Computed values

Calculations on SnGa3Ag12 [#123] with r2SCAN yield a compression modulus of 93 GPa.
Calculations on Al3Sc2BN6 [#146] with PBEsol yield a formation energy of -1.39 eV per atom.
With BEEF-vdW, we obtain for Heusler FeCo2Si an elastic Debye temperature θ_D of 518.4 K.
With mBEEF, we obtain for Cu2RhIrMo4 [#123] a formation energy of 0.07 eV per atom.
Calculations on AlGa2BiN4 [#39] with MACE-MPA-0 (machine-learned potential) yield a compression modulus of 145 GPa.
Calculations on TiCo7 [P-6m2] (-1.5% biaxial strain in the (0001) plane) with r2SCAN (remark: doubtful) yield a cell volume per atom of 10.9 Å³/atom.
With vdW-DF3-opt2, we obtain for Ge [R-3m] a mean density of states in a window of roughly ±0.2 eV centred on E_F of 0.485 states/eV per atom and an average v_F of 13.94 10⁵ m/s.
With PBE+U, we obtain for Ga7AgEu2 [#115] a lattice parameter a of 4.421 Å and a unit-cell edge length c of 10.97 Å.